First-principles data

Crystal  Space group  Functional  Result
monoclinic NaCa6GdF16  Cm  r2SCAN  volume 12 Å³/atom
orthorhombic Mn3Al2Si4  C222  r2SCAN  magnetic moment per atom 0.0 μ_B/atom
monoclinic SbS2  C2/m  r2SCAN+rVV10  G 17 GPa; Young's modulus (Y) 42 GPa
monoclinic Ti2Ir2PtZn  C2/m  r2SCAN  volume 15 Å³/atom
monoclinic YHf2O5Cl  P21/c  HSE06  computed band gap E_g 5.6 eV
orthorhombic Zn2PCl  P212121  HSE06  enthalpy of formation -0.7 eV per atom
Pb2Ta2O7  Ima2  r2SCAN+rVV10  enthalpy of formation -2.5 eV per atom
KNaTl2V2O7  P3  r2SCAN  enthalpy of formation -2.2 eV per atom